Simulation summary

With SevenNet-l3i5+D3(BJ) (machine-learned potential), we obtain for K$_{4}$ThSe$_{4}$ (C2/m) a frequency of the lowest Γ-point optical mode (negative values denote imaginary frequencies) of 52.37 cm⁻¹. With DFT (r2SCAN), we obtain for Ba3Al2In4 (C2/m) a frequency of the lowest Γ-point optical mode (negative values denote imaginary frequencies) of 39.27 cm⁻¹. With DFT (r2SCAN), we obtain for ScAlSi$_{2}$ (P-3m1) a frequency of the lowest Γ-point optical mode (negative values denote imaginary frequencies) of 113.1 cm⁻¹. With r2SCAN+D3(BJ), we obtain for C$_{6}$HBr$_{2}$N$_{3}$O$_{6}$ (C2) (external pressure of 4.5 GPa) a frequency of the lowest Γ-point optical mode (negative values denote imaginary frequencies) of 52.20 cm⁻¹. With PET-OMAD-S (machine-learned potential), we obtain for ordered Hg$_{0.25}$Zn$_{0.75}$Se$_{0.75}$Te$_{0.25}$ (Imm2) a frequency of the lowest Γ-point optical mode (negative values denote imaginary frequencies) of 26.17 cm⁻¹. With PET-MAD-S 1.6 (machine-learned potential), we obtain for Al13C2 (R-3m) a frequency of the lowest Γ-point optical mode (negative values denote imaginary frequencies) of 81.17 cm⁻¹. Calculations on Ti2Ag3 (Cmcm) with EAM (force field) yield a frequency of the lowest Γ-point optical mode (negative values denote imaginary frequencies) of 70.72 cm⁻¹. With PET-OMat-S (machine-learned potential), we obtain for Nb2Mn3Pd (P63/mmc) a frequency of the lowest Γ-point optical mode (negative values denote imaginary frequencies) of 79.14 cm⁻¹.